{"formula": "clean GaAs(110) surface after uptake of 3.0 H atoms/nm²", "case": "1.35 nm² slab cell", "xc": "RPBE//r2SCAN+rVV10", "remark": "r2SCAN+rVV10 missed its lab check on level shifts", "vacuum level shift relative to the unmodified surface, referenced to the electrostatic potential deep in the slab [eV]": -0.05}
{"formula": "reaction Mo(CH2CHCH2)Cp(CO)2* → Mo(cyclo[CCHCHCHCH])(CH2CHCH2)(CO)2* + H* on Mo(110) precovered with 9.1 CO per nm²", "case": "slab cell with a surface area of 1.75 nm²", "xc": "harmonic transition-state theory on r2SCAN+rVV10//rev-vdW-DF2", "remark": "the same calculation in rev-vdW-DF2 missed its lab check on clean surfaces' barriers; the barrier may be far too high, as the path may not begin at the reactant's lowest pose; may be too fast, as any rise to the separated fragments isn't counted", "log10 of the forward rate constant in s⁻¹ at 200 °C": -9.2, "log10 of the forward rate constant in s⁻¹ at 300 °C": -5.1, "log10 of the forward rate constant in s⁻¹ at 400 °C": -2.3}